Simulation summary

r2SCAN gives a sheet of Sb2OSe2 (remark: doubtful: the k-mesh, or the interpolation on it, may be too coarse) an average in-plane Young's modulus Y$_{2D}$ of 108.7 N/m.
PET-OMAD-S (machine-learned potential) gives a freestanding sheet of As$_2$Te$_3$ an average in-plane Young's modulus Y$_{2D}$ of 27.24 N/m.
r2SCAN predicts that a freestanding sheet of WTe$_2$ has an average in-plane Young's modulus Y$_{2D}$ of 91.45 N/m.